First-principles data

r2SCAN+rVV10 run on MgO(100) (clean surface), surface Mg atom (bonded to 3 O, and to C of the adsorbate; 0.5 Å above the adsorbate-free surface's top heavy atom) beside the adsorbed product of the step AlMe3 → AlMe2* + Me*, coverage 0.71 × 10¹⁴ cm⁻² (remark: the product may have lower forms) finished: minimum bond distance r_min(Mg–O) = 2.09 angstrom, longest Mg–O bond length = 2.21 angstrom, surface–adsorbate Mg–C bond length = 2.16 angstrom